Relaxed structures from a DFT study of randomly placed Mg atoms on Ru sites in RuAl (Pm-3m); 2.8 per 100 lattice sites, or 6% of the Ru sites

They can include metastable forms, forms that only their symmetry keeps from distorting, and reference structures, such as a clean host or a free molecule. Many lattices were held, and may come from another functional. Learned potentials proposed many of the starting structures, and made any amorphous part.

A periodic cell (106 Al, 6 Mg and 100 Ru atoms), relaxed in PBEsol with the lattice free:
212
Lattice="-0.002 -11.9682 5.98 2.9869 -5.9863 -11.9652 14.9393 2.9953 2.9915" pbc="T T T"
Al 4.562 -7.369 -10.539
Mg 2.978 -8.976 -9.059
Ru 2.956 -6.003 -9.013
Ru 6.051 -5.964 -8.984
Ru 11.876 -5.991 -8.975
Mg 9.003 -5.944 -9.037
Ru 5.865 -8.975 -8.866
Al 4.361 -13.541 -7.603
Al 4.39 -10.625 -7.572
Al 7.609 -10.462 -7.647
Al 16.323 -4.384 -7.562
Al 10.428 -10.472 -7.473
Al 7.466 -7.455 -7.487
Al 13.438 -7.49 -7.488
Al 4.471 -7.257 -7.483
Al 4.483 -4.488 -7.469
Al 13.447 -4.493 -7.469
Al 10.504 -7.575 -7.397
Al 7.388 -4.423 -7.389
Al 10.582 -4.426 -7.387
Ru 3.115 -8.978 -6.058
Ru 2.973 -14.961 -5.994
Ru 5.934 -14.833 -6.003
Mg 6.026 -12.071 -5.954
Ru 3.043 -11.995 -5.978
Ru 8.877 -11.98 -5.993
Ru 11.938 -11.964 -5.99
Ru 8.866 -8.981 -5.976
Ru 11.967 -9.008 -5.957
Ru 14.923 -8.988 -5.981
Ru 2.904 -5.964 -5.961
Ru 8.979 -5.972 -6.031
Ru 11.948 -6.024 -5.996
Ru 15.02 -5.995 -5.993
Ru 2.959 -3.014 -5.993
Ru 9.001 -3.016 -5.992
Mg 5.943 -8.962 -5.939
Ru 5.994 -6.004 -5.936
Ru 5.953 -2.97 -5.948
Ru 11.995 -2.967 -5.946
Ru 14.928 -2.983 -5.921
Al 7.385 -16.354 -4.585
Al 13.408 -4.587 -4.566
Al 16.469 -1.441 -4.554
Al 4.487 -16.439 -4.5
Al 10.45 -13.468 -4.488
Al 13.445 -13.424 -4.491
Al 10.434 -10.481 -4.493
Al 13.447 -10.485 -4.484
Al 16.423 -10.474 -4.494
Al 10.454 -7.481 -4.495
Al 13.474 -7.477 -4.487
Al 4.467 -4.467 -4.455
Al 7.488 -4.465 -4.471
Al 10.495 -4.486 -4.485
Al 16.441 -4.478 -4.476
Al 10.461 -1.492 -4.473
Al 13.373 -1.381 -4.549
Al 7.584 -13.573 -4.367
Al 4.384 -13.54 -4.383
Al 16.38 -7.552 -4.402
Al 4.382 -7.367 -4.396
Al 7.572 -7.373 -4.407
Al 1.561 -4.386 -4.375
Al 4.326 -10.51 -4.336
Al 7.632 -10.491 -4.323
Ru 5.984 -11.978 -3.076
Ru 5.978 -8.965 -3.096
Ru 9.004 -15.078 -2.962
Ru 2.967 -14.972 -2.976
Ru 5.966 -14.963 -2.981
Ru 11.97 -14.943 -2.992
Ru 14.899 -14.92 -3.024
Ru 17.916 -14.936 -2.997
Ru 11.944 -11.966 -2.996
Ru 14.931 -11.957 -2.995
Ru 11.965 -8.979 -3.007
Ru 14.922 -9 -2.968
Ru 9 -8.947 -2.961
Ru 5.985 -5.96 -2.992
Ru 11.975 -5.995 -3.002
Ru 9.005 -5.949 -2.96
Ru 14.967 -5.931 -2.981
Ru 8.991 -2.996 -2.984
Ru 12.04 -2.985 -2.986
Ru 5.987 -2.904 -2.982
Ru 2.939 -12.002 -2.943
Ru 9.004 -12.004 -2.948
Ru 2.982 -8.984 -2.936
Ru 2.954 -5.952 -2.939
Ru 3 -2.959 -2.937
Mg 14.897 -2.954 -2.935
Al 4.488 -13.466 -1.488
Al 7.465 -13.485 -1.489
Al 10.48 -13.493 -1.485
Al 16.406 -13.452 -1.508
Al 13.443 -13.445 -1.486
Al 1.464 -10.487 -1.488
Al 4.511 -10.499 -1.505
Al 7.458 -10.483 -1.514
Al 10.468 -10.46 -1.511
Al 13.434 -10.474 -1.494
Al 16.428 -10.48 -1.492
Al 1.449 -7.469 -1.508
Al 4.516 -7.477 -1.522
Al 7.459 -7.466 -1.523
Al 10.496 -7.464 -1.512
Al 13.451 -7.478 -1.496
Al 16.449 -7.481 -1.504
Al 1.449 -4.482 -1.475
Al 4.5 -4.47 -1.488
Al 7.466 -4.471 -1.504
Al 10.513 -4.493 -1.509
Al 1.481 -1.476 -1.477
Al 10.472 -1.49 -1.506
Al 13.365 -4.585 -1.406
Al 16.518 -4.568 -1.429
Al 4.426 -1.558 -1.388
Al 7.553 -1.576 -1.413
Al 13.339 -1.385 -1.385
Ru 2.961 -8.954 -0.052
Ru 8.995 -8.946 -0.05
Ru 14.922 -2.983 -0.067
Ru 2.972 -11.973 -0.008
Ru 8.976 -11.973 -0.02
Ru 14.929 -11.956 -0.004
Ru 11.919 -11.935 -0.02
Ru 5.983 -8.982 -0.035
Ru 11.953 -8.977 0.006
Ru 14.93 -8.983 -0.003
Ru 3.016 -6.013 -0.031
Ru 5.978 -5.983 -0.004
Ru 8.968 -5.987 -0.024
Ru 11.932 -6.023 0.037
Ru 14.942 -5.999 -0.002
Ru 2.933 -3.031 0.022
Ru 5.975 -3 0.015
Ru 9.027 -3.045 -0.014
Ru 11.945 -2.991 0.019
Ru 3.005 0.034 -0.03
Ru 5.984 0.009 0.007
Ru 8.982 0.003 -0.012
Ru 11.913 0.042 0.044
Ru 14.925 0.028 0.026
Ru 5.979 -11.975 0.056
Al 4.389 -13.528 1.428
Al 7.562 -13.542 1.418
Al 4.399 -10.4 1.389
Al 7.567 -10.406 1.376
Al 1.57 -4.616 1.444
Al 4.39 -1.569 1.435
Al 7.568 -1.576 1.393
Al 1.493 -13.467 1.512
Al 1.501 -10.485 1.485
Al 10.438 -10.469 1.494
Al 13.443 -10.479 1.503
Al 16.395 -10.496 1.521
Al 1.488 -7.485 1.481
Al 4.495 -7.505 1.477
Al 7.483 -7.498 1.461
Al 10.441 -7.491 1.505
Al 13.454 -7.495 1.5
Al 4.467 -4.489 1.509
Al 7.478 -4.487 1.483
Al 10.442 -4.522 1.501
Al 13.451 -4.497 1.48
Al 10.436 -1.491 1.507
Al 13.437 -1.485 1.504
Al 10.432 1.511 1.515
Al 13.443 1.512 1.521
Ru 6.015 -9.09 2.935
Ru 6.012 -6.006 2.94
Ru 11.909 -3.026 2.948
Ru 3.048 -11.96 2.994
Mg 5.981 -11.965 2.989
Ru 8.897 -11.963 2.988
Ru 11.934 -11.95 2.994
Ru 14.917 -12.022 3.023
Ru 2.974 -8.978 2.96
Ru 8.97 -8.969 2.983
Ru 11.949 -8.982 2.985
Ru 14.927 -8.982 3.003
Ru 8.949 -5.991 2.988
Ru 11.948 -5.992 2.975
Ru 14.927 -5.998 2.997
Ru 8.956 -3.007 2.997
Ru 14.922 -3.007 2.984
Ru 5.988 -2.9 2.958
Ru 11.931 0.01 2.985
Ru 3.006 -6.015 3.058
Ru 14.923 0.008 3.077
Al 4.602 -7.586 4.356
Al 13.329 -1.587 4.377
Al 1.488 -10.457 4.469
Al 10.451 -10.462 4.475
Al 13.432 -10.473 4.501
Al 4.414 -10.369 4.547
Al 7.458 -7.483 4.471
Al 10.471 -7.461 4.465
Al 13.422 -7.501 4.473
Al 10.445 -4.498 4.482
Al 13.407 -4.497 4.454
Al 7.554 -10.391 4.567
Ru 14.893 -6.022 5.932
Ru 14.876 -2.977 5.921
Ru 5.99 -8.967 5.973
Ru 11.944 -8.971 5.988
Ru 14.927 -8.968 5.976
Ru 9.022 -8.908 5.968
Ru 11.946 -5.982 5.971
Al 7.576 -10.377 7.374
Al 13.437 -7.471 7.473

A periodic cell (106 Al, 6 Mg and 100 Ru atoms), relaxed in PBEsol with the lattice free:
212
Lattice="-2.9964 5.9856 -11.9585 2.9907 -11.9696 -5.9771 -14.9612 -2.9919 -0.0048" pbc="T T T"
Al -13.454 -7.469 -16.467
Al -10.573 -7.397 -16.549
Al -7.41 -7.386 -16.537
Al -7.488 -4.472 -16.478
Al -4.576 -4.381 -16.382
Al -1.391 -4.385 -16.377
Al -4.582 -7.592 -16.346
Ru -2.964 -5.96 -15.086
Ru -11.896 -8.985 -14.962
Mg -8.994 -8.992 -14.979
Ru -11.974 -5.975 -14.961
Ru -9.022 -5.996 -15.006
Ru -6.012 -5.95 -14.99
Ru 0.054 -5.959 -14.988
Ru -14.966 -3.004 -14.952
Ru -11.969 -2.993 -14.954
Ru -8.987 -2.992 -14.965
Ru -14.927 -5.95 -14.93
Ru -6.02 -2.967 -14.932
Ru -2.987 -2.985 -14.948
Al -1.402 -7.375 -13.562
Al -4.475 -7.322 -13.627
Al -13.455 -10.477 -13.454
Al -13.45 -7.499 -13.476
Al -7.515 -7.272 -13.481
Al -10.475 -4.482 -13.457
Al -7.5 -4.482 -13.455
Al -4.487 -4.514 -13.49
Al -1.485 -4.507 -13.481
Al -16.474 -1.528 -13.461
Al -13.479 -1.512 -13.462
Al -10.472 -1.513 -13.458
Al -4.488 -1.509 -13.458
Al -4.482 1.502 -13.464
Al -10.569 -10.561 -13.379
Al -10.528 -7.412 -13.4
Al -13.466 -4.471 -13.445
Al -7.487 -1.507 -13.449
Al -1.501 -1.504 -13.44
Al -7.484 1.502 -13.448
Ru -8.894 -8.972 -12.057
Ru -11.966 -8.967 -11.962
Mg -6.035 -8.967 -11.955
Mg -2.935 -8.978 -11.96
Ru -5.945 -6.051 -11.964
Ru -2.975 -6.061 -11.971
Ru -14.961 -5.997 -11.98
Ru -11.997 -6.006 -11.989
Ru -8.994 -5.962 -11.961
Ru 0.013 -5.969 -11.963
Ru -11.983 -2.993 -11.976
Ru -5.971 -3.004 -11.983
Ru -3.018 -3.047 -11.996
Ru -15.002 -0.024 -12.019
Ru -11.985 0.041 -12.028
Ru -8.954 -0.023 -11.998
Ru -5.952 0.024 -11.993
Ru -3.006 -0.018 -11.966
Ru -14.991 2.991 -11.971
Ru -3.015 3 -11.987
Ru -0.094 -8.948 -11.925
Ru -14.974 -3.003 -11.895
Ru -8.983 -2.988 -11.897
Ru -11.984 2.987 -11.891
Ru -8.987 2.974 -11.929
Ru -5.984 3.038 -11.94
Al -7.399 -4.553 -10.551
Al -1.581 -1.609 -10.562
Al -13.411 -1.427 -10.566
Al -10.581 -1.431 -10.566
Al -7.377 -1.435 -10.567
Al -13.585 1.402 -10.562
Al -1.583 1.562 -10.553
Al -13.476 -10.439 -10.463
Al -10.47 -10.425 -10.469
Al -13.47 -7.463 -10.46
Al -10.465 -7.46 -10.471
Al -13.401 -4.557 -10.535
Al -10.573 -4.543 -10.537
Al -4.489 -4.494 -10.459
Al -1.49 -4.482 -10.466
Al -4.476 -1.523 -10.481
Al -10.388 1.39 -10.532
Al -16.456 1.48 -10.478
Al -7.477 1.48 -10.45
Al -4.475 1.496 -10.453
Al -7.566 -10.548 -10.361
Al -7.588 -7.36 -10.38
Al -1.401 -7.349 -10.361
Al -4.407 4.396 -10.379
Al -4.497 -10.627 -10.297
Al -4.488 -7.302 -10.314
Ru -5.998 -8.96 -9.06
Ru -3.004 -8.946 -9.088
Ru -11.943 -11.927 -9.003
Ru -11.974 -8.952 -8.967
Ru -8.982 -8.95 -8.979
Ru 0.015 -8.946 -8.961
Ru -11.978 -5.976 -8.963
Ru -14.974 -5.909 -8.964
Mg -14.964 -2.997 -8.964
Ru -11.995 -2.983 -8.967
Mg -8.988 -2.979 -8.966
Ru -6.038 -2.99 -8.96
Ru -3.001 -3.003 -8.964
Ru -8.991 -0.152 -8.994
Ru -14.976 -0.095 -8.972
Ru -12.014 0.037 -9.005
Ru -5.944 -0.035 -9.003
Ru -2.891 -0.042 -8.987
Ru -9.018 -11.991 -8.932
Ru -6.018 -12.009 -8.922
Ru -9.005 -5.856 -8.936
Ru -6.013 -5.94 -8.933
Ru -2.962 -5.937 -8.927
Ru 0.034 -5.932 -8.922
Ru -5.995 2.975 -8.867
Ru -2.967 2.971 -8.945
Ru -9.093 2.964 -8.846
Al -1.572 -10.359 -7.566
Al 1.589 -10.377 -7.554
Al -7.495 1.321 -7.632
Al -4.381 1.386 -7.564
Al -10.505 -13.481 -7.476
Al -13.456 -10.463 -7.473
Al -4.487 -10.455 -7.494
Al -10.485 -10.43 -7.493
Al -7.483 -10.445 -7.495
Al -13.458 -7.457 -7.459
Al -10.471 -7.46 -7.482
Al -7.49 -7.462 -7.485
Al -4.493 -7.48 -7.501
Al -1.488 -7.476 -7.48
Al -4.503 -4.477 -7.458
Al -4.481 -1.498 -7.462
Al -10.486 1.28 -7.49
Al -13.389 -4.568 -7.384
Al -10.574 -4.543 -7.377
Al -7.41 -4.538 -7.359
Al -1.492 -4.463 -7.449
Al -1.584 -1.596 -7.37
Al -13.407 -1.421 -7.387
Al -10.578 -1.433 -7.386
Al -7.374 -1.412 -7.369
Al -1.584 1.565 -7.358
Mg 0.001 -11.969 -5.975
Ru 2.924 -11.969 -5.988
Ru -11.949 -11.943 -5.989
Ru -9.007 -11.931 -6.027
Ru -5.996 -11.949 -6
Ru -2.898 -11.946 -6.008
Ru -11.965 -8.968 -5.975
Ru -8.978 -8.963 -5.995
Ru -5.989 -8.961 -5.992
Ru -3.004 -8.954 -5.997
Ru 0.008 -9.027 -5.98
Ru -8.986 -5.988 -5.964
Ru -2.994 -5.992 -5.977
Ru -0.002 -5.991 -5.976
Ru -14.972 -3.005 -6.045
Ru -11.979 -2.993 -5.961
Ru -8.98 -2.976 -6.033
Ru 0.001 -3.012 -5.952
Ru -2.992 -0.019 -5.954
Ru -5.95 0.111 -5.95
Ru -11.967 -6.035 -5.913
Ru -5.962 -6.012 -5.949
Ru -5.97 -2.988 -5.949
Ru -3.026 -3.027 -5.929
Ru -14.994 -0.009 -5.935
Ru -11.992 0.034 -5.923
Ru -8.963 0.051 -5.944
Al -10.464 -10.456 -4.49
Al -7.495 -10.457 -4.515
Al -13.468 -7.523 -4.478
Al -10.456 -7.5 -4.465
Al -7.486 -7.488 -4.485
Al -4.49 -7.494 -4.48
Al -1.497 -7.495 -4.491
Al 1.501 -7.489 -4.484
Al -13.473 -4.482 -4.491
Al -10.466 -4.474 -4.481
Al -7.497 -4.492 -4.494
Al -4.498 -4.51 -4.462
Al -1.497 -4.512 -4.481
Al -13.483 -1.51 -4.49
Al -10.478 -1.499 -4.476
Al -7.477 -1.491 -4.476
Al -4.485 -1.489 -4.451
Al -1.497 -1.503 -4.473
Al -1.516 1.483 -4.464
Al -4.376 1.402 -4.36
Ru -11.973 -5.992 -2.998
Ru -8.98 -5.983 -2.988
Ru -5.992 -5.996 -2.989
Ru -2.989 -5.997 -2.986
Ru -0.004 -6.005 -2.994
Ru -14.962 -2.995 -3.003
Ru -11.978 -2.989 -2.992
Ru -8.977 -2.993 -2.989
Ru -6.015 -3.029 -3.008
Ru -2.988 -3.015 -2.988
Ru 0.03 -3.031 -3.021
Ru -5.964 -0.036 -2.946
Ru -2.964 -0.025 -2.864
Al -1.411 -1.592 -1.579
Al -13.484 -4.481 -1.515
Al -10.494 -4.465 -1.51
Al -7.477 -4.475 -1.495
Al -4.561 -1.619 -1.548
Al -10.486 -1.519 -1.476
Al -7.478 -1.516 -1.468

A periodic cell (106 Al, 6 Mg and 100 Ru atoms), relaxed in PBEsol with the lattice free:
212
Lattice="-0.0018 -5.9713 11.9393 -8.9952 8.9643 5.9747 -11.9936 -8.9646 -2.9869" pbc="T T T"
Al -13.522 -7.484 -1.467
Al -10.55 -7.561 -1.424
Ru -8.987 -5.97 -0.101
Ru -11.993 -8.967 0.001
Ru -15.014 -5.972 -0.003
Ru -12.002 -5.979 -0.002
Ru -8.991 -2.981 -0.015
Ru -5.952 -2.953 0.037
Ru -0.024 -0.01 0.02
Al -13.509 -7.48 1.492
Al -10.472 -7.475 1.465
Al -16.502 -4.467 1.481
Al -13.519 -4.477 1.479
Al -10.475 -4.464 1.46
Al -7.496 -4.472 1.452
Al -4.47 -4.472 1.493
Al -13.507 -1.489 1.513
Al -10.495 -1.496 1.499
Al -7.501 -1.492 1.483
Al -4.48 -1.48 1.526
Al -1.516 -1.495 1.521
Al -4.492 1.501 1.501
Al -16.417 -1.566 1.576
Ru -15.03 -6.012 2.946
Ru -8.964 -5.993 2.916
Ru -5.995 -5.98 2.903
Ru -11.99 -5.924 2.913
Ru -17.986 0.089 2.901
Ru -11.98 -8.947 2.964
Ru -17.994 -2.987 2.995
Ru -14.982 -3.024 3.006
Ru -11.991 -2.998 3.043
Ru -8.987 -2.987 2.962
Ru -6.007 -2.985 2.973
Ru -14.999 0.02 2.973
Ru -11.982 0.004 2.978
Ru -8.976 0.035 2.953
Ru -6.038 0.036 2.957
Ru -3.015 0.003 3.01
Ru -9.013 2.994 2.988
Ru -6.014 2.997 2.987
Ru -8.987 -8.969 3.053
Ru -2.999 -2.987 3.068
Al -10.57 -10.53 4.393
Al -13.411 -7.386 4.38
Al -10.562 -7.374 4.372
Al -7.427 -7.379 4.389
Al -13.586 -4.591 4.409
Al -10.382 -4.569 4.383
Al -4.585 -4.564 4.388
Al -13.56 -1.433 4.395
Al -10.4 -1.428 4.387
Al -4.602 -1.416 4.415
Al -1.444 -1.408 4.415
Al -13.313 -10.427 4.474
Al -16.488 -4.497 4.491
Al -7.513 -4.502 4.457
Al -19.477 -1.494 4.476
Al -16.482 -1.503 4.475
Al -7.512 -1.505 4.47
Al -13.463 1.461 4.504
Al -10.497 1.486 4.481
Al -7.512 1.514 4.479
Al -4.527 1.485 4.476
Al -13.458 4.5 4.506
Al -10.511 4.481 4.482
Al -7.515 4.508 4.471
Al -16.407 1.405 4.559
Ru -5.986 -3.02 5.937
Ru -0.086 -3.01 5.901
Ru -6.032 3.032 5.94
Ru -12.004 -11.943 5.969
Mg -9.005 -8.962 5.963
Mg -15.004 -8.938 5.975
Ru -11.971 -8.896 5.967
Ru -15.005 -6.088 5.965
Ru -8.992 -6.074 5.966
Ru -5.997 -5.974 5.968
Ru -11.981 -5.891 5.961
Ru -17.978 -2.99 5.98
Ru -14.928 -3.001 5.967
Mg -11.968 -3.008 5.965
Ru -9.062 -3.001 5.963
Mg -3.016 -2.994 5.965
Ru -11.972 -0.084 5.965
Ru -17.983 -0.018 5.959
Ru -14.964 -0.043 5.988
Ru -8.994 -0.001 5.963
Ru -6.031 0.007 5.955
Ru -14.966 2.984 5.97
Ru -11.977 2.984 5.971
Ru -9.006 2.996 5.972
Ru -9.032 5.947 6.011
Ru -11.98 5.977 5.991
Ru -3.017 -0.082 6.07
Al -16.494 1.465 7.422
Al -13.468 1.468 7.446
Al -7.486 1.494 7.441
Al -4.611 1.562 7.377
Al -13.423 -10.53 7.524
Al -10.683 -10.451 7.475
Al -13.402 -7.373 7.544
Al -7.401 -7.41 7.545
Al -4.485 -7.444 7.464
Al -13.575 -4.586 7.518
Al -10.384 -4.575 7.54
Al -1.432 -4.552 7.549
Al -16.492 -4.497 7.47
Al -7.507 -4.505 7.459
Al -4.583 -4.539 7.545
Al -19.471 -1.494 7.466
Al -16.491 -1.501 7.471
Al -7.512 -1.508 7.454
Al -4.718 -1.496 7.461
Al -13.538 -1.419 7.54
Al -10.395 -1.424 7.545
Al -10.489 1.474 7.454
Al -10.505 4.472 7.493
Al -7.487 4.495 7.477
Al -16.602 -7.375 7.566
Al -10.566 -7.386 7.561
Ru -14.987 -8.983 8.843
Ru -8.983 -9.054 8.864
Ru -14.953 -2.988 8.91
Ru -11.987 -2.998 8.882
Ru -3.005 -2.878 8.861
Ru -11.994 2.977 8.94
Ru -8.963 2.952 8.925
Ru -11.986 -11.967 9.037
Mg -8.986 -11.933 8.973
Ru -12.01 -8.954 8.971
Ru -5.958 -8.951 8.969
Ru -15.016 -5.991 8.99
Ru -8.962 -6.015 8.996
Ru -5.989 -5.972 9.023
Ru -3 -5.958 8.965
Ru -11.986 -5.924 9.018
Ru -17.988 -2.99 8.974
Ru -8.986 -2.996 8.961
Ru -6.027 -3.001 8.966
Ru -14.996 0.025 8.972
Ru -11.974 0.008 8.96
Ru -8.965 0.025 8.986
Ru -5.996 0.032 8.992
Ru -6.007 2.992 8.959
Ru -8.982 5.98 8.957
Ru -18.017 -5.945 9.089
Al -10.424 4.381 10.348
Al -16.425 -7.575 10.369
Al -13.502 -7.479 10.443
Al -1.515 -4.474 10.443
Al -19.583 -4.384 10.395
Al -16.412 -4.38 10.401
Al -16.408 -1.568 10.383
Al -13.473 -1.486 10.428
Al -10.511 -1.506 10.424
Al -13.478 1.521 10.438
Al -13.52 -10.436 10.459
Al -10.582 -10.356 10.528
Al -7.394 -10.358 10.522
Al -10.497 -7.482 10.454
Al -7.487 -7.493 10.464
Al -4.467 -7.459 10.464
Al -13.496 -4.464 10.456
Al -10.48 -4.464 10.46
Al -7.51 -4.482 10.467
Al -4.479 -4.454 10.452
Al -4.59 -1.58 10.511
Al -7.499 -1.506 10.458
Al -10.503 1.511 10.451
Al -7.494 1.52 10.496
Al -7.484 4.474 10.452
Ru -15.001 -8.959 11.942
Mg -17.997 -5.969 11.939
Ru -15.034 -5.999 11.919
Ru -11.99 -5.971 11.942
Ru -9.005 -5.973 11.947
Ru -5.994 -5.967 11.948
Ru -14.952 -2.966 11.933
Ru -11.989 -2.974 11.943
Ru -9.004 -2.974 11.95
Ru -3.007 -2.985 11.94
Ru -15.001 0.038 11.909
Ru -11.993 0.007 11.938
Ru -9.045 -0.031 11.913
Ru -6.016 -0.015 11.945
Ru -9.006 2.993 11.943
Ru -11.999 3.068 11.945
Ru -12.025 -8.929 11.976
Ru -3.005 -5.97 11.953
Ru -6.025 -3.007 11.975
Ru -17.99 -2.949 12.048
Al -19.674 -4.47 13.449
Al -13.481 -4.48 13.42
Al -10.51 -4.468 13.423
Al -7.517 -4.456 13.422
Al -16.308 -4.441 13.418
Al -16.281 -1.487 13.438
Al -13.471 -1.472 13.433
Al -10.518 -1.484 13.438
Al -7.512 -1.477 13.443
Al -4.502 -1.483 13.427
Al -7.593 1.4 13.351
Al -10.514 1.503 13.424
Ru -11.991 -2.984 14.928
Ru -11.987 0.018 14.934
Ru -9.017 0.003 14.934
Ru -6.013 0.074 14.934
Ru -8.94 2.943 14.931
Ru -14.961 -2.983 14.989
Al -10.504 1.502 16.436
Al -7.578 1.421 16.526
